KBaGa [P-3m1], wavelength: 633, thickness: 10
functional: DFT-PBEsol
red-green coordinate a* minus yellow-blue coordinate b*: -13.9

MgZrGa2 [P4/mmm]
functional: DFT (r2SCAN)
red-green coordinate a* minus yellow-blue coordinate b*: 3.7

La5GaTe4 [I4/m]
functional: r²SCAN+rVV10
red-green coordinate a* minus yellow-blue coordinate b*: -7.7

LiLa3Se4 [Pm-3m], wavelength: 633, thickness: 10
functional: DFT-PBEsol
red-green coordinate a* minus yellow-blue coordinate b*: -0.8

HfTaN2 [P4/mmm]
functional: DFT (r2SCAN)
red-green coordinate a* minus yellow-blue coordinate b*: -6.3

V4W3Al [Pmmm], wavelength: 633, thickness: 10
functional: DFT-PBEsol
red-green coordinate a* minus yellow-blue coordinate b*: -2.5

Tb4Zn3Al [Im-3m]
functional: DFT (r2SCAN)
red-green coordinate a* minus yellow-blue coordinate b*: -1.2

Tm10In3Sb3 [P-62m]
functional: r²SCAN+rVV10
red-green coordinate a* minus yellow-blue coordinate b*: -0.1

Sc2In2S [R-3m]
functional: DFT (r2SCAN)
red-green coordinate a* minus yellow-blue coordinate b*: -8.9

LuCo3Be2 [P6/mmm]
functional: DFT (r2SCAN)
red-green coordinate a* minus yellow-blue coordinate b*: -5.4

Sr2PtZn3 [Cm]
functional: DFT (r2SCAN)
red-green coordinate a* minus yellow-blue coordinate b*: -7.3

CaAl4 [I4/mmm]
functional: DFT (r2SCAN)
red-green coordinate a* minus yellow-blue coordinate b*: 8.9

La3BiO2 [I4/mmm]
functional: DFT (r2SCAN)
red-green coordinate a* minus yellow-blue coordinate b*: 11.3

Sc4Sb3Te [Cmmm]
functional: r²SCAN+rVV10
red-green coordinate a* minus yellow-blue coordinate b*: -3.2

W3B [Cmcm]
functional: DFT (r2SCAN)
red-green coordinate a* minus yellow-blue coordinate b*: -1.9

MoNi8 [I4/mmm]
functional: r²SCAN+rVV10
red-green coordinate a* minus yellow-blue coordinate b*: -1.7

Sr2ZnAl [R3m]
functional: DFT (r2SCAN)
red-green coordinate a* minus yellow-blue coordinate b*: -8.9

ScTiNi2Sn2 [R3m]
functional: DFT (r2SCAN)
red-green coordinate a* minus yellow-blue coordinate b*: -2.9

Mg3HfPt4 [Pmma]
functional: DFT (r2SCAN)
red-green coordinate a* minus yellow-blue coordinate b*: -3.5

Y3MnCo8 [R-3m]
functional: DFT (r2SCAN)
red-green coordinate a* minus yellow-blue coordinate b*: -0.4

LiCu3Ge [P2_1/m]
functional: DFT (r2SCAN)
red-green coordinate a* minus yellow-blue coordinate b*: -0.1

YNiIr2Si2 [Imma]
functional: DFT (r2SCAN)
red-green coordinate a* minus yellow-blue coordinate b*: 0.3

Y4ZnTe3 [Cmmm]
functional: r²SCAN+rVV10
red-green coordinate a* minus yellow-blue coordinate b*: 3.5

NaZn2Al4 [Cmmm]
functional: DFT (r2SCAN)
red-green coordinate a* minus yellow-blue coordinate b*: 2.6

Hf2TiN [Immm]
functional: DFT (r2SCAN)
red-green coordinate a* minus yellow-blue coordinate b*: -8.4

TiIr3Al2 [P4/mmm]
functional: DFT (r2SCAN)
red-green coordinate a* minus yellow-blue coordinate b*: -0.2

HfNbN2 [P4/mmm]
functional: DFT (r2SCAN)
red-green coordinate a* minus yellow-blue coordinate b*: -10.3

Zr3Ti2Ge3 [P63/mcm]
functional: r²SCAN+rVV10
red-green coordinate a* minus yellow-blue coordinate b*: -7.1

Ti2Sn [P6_3/mmc]
functional: r²SCAN+rVV10
red-green coordinate a* minus yellow-blue coordinate b*: -8.4